Computed values

tetragonal Ag5 Ca4 Sr1 (P4/mmm, tetragonal), (001)-plane biaxial strain: +1%
functional: optB88-vdW
calculated band gap: 0.0 eV